Computed values

Calculations on Sc$_5$SbTe$_5$ (C2/m) with r2SCAN+rVV10 yield a closest Sc–Te contact distance of 2.87 Å and a closest Sc–Sb contact distance of 2.88 Å. Calculations on CaPdAs (Pnma) with r2SCAN meta-GGA yield a closest Pd–As contact distance of 2.40 Å and a closest Ca–As contact distance of 3.01 Å. Calculations on Ti$_2$CBi (Pmmn) with r2SCAN+rVV10 yield a closest Ti–C contact distance of 2.10 Å and a closest Ti–Bi contact distance of 3.04 Å. With r2SCAN+rVV10, we obtain for Tl4SnS3 (P4/ncc) a closest Sn–S contact distance of 2.51 Å and a closest Tl–S contact distance of 2.87 Å. With r2SCAN meta-GGA, we obtain for scheelite-type BaWO4 (I41/a) a closest W–O contact distance of 1.78 Å and a closest Ba–O contact distance of 2.75 Å. Calculations on YCuO$_3$ (Pnma) with r2SCAN meta-GGA yield a closest Cu–O contact distance of 1.83 Å and a closest Y–O contact distance of 2.30 Å. Calculations on Sr$_3$Fe$_3$SbSi$_2$O$_{14}$ (P321) with r2SCAN+U yield a closest Si–O contact distance of 1.60 Å, a closest Fe–O contact distance of 1.87 Å, a closest Sb–O contact distance of 1.98 Å and a closest Sr–O contact distance of 2.52 Å. With r2SCAN meta-GGA, we obtain for Al4SiC4 (P63mc) a closest Si–C contact distance of 1.86 Å and a closest Al–C contact distance of 1.91 Å.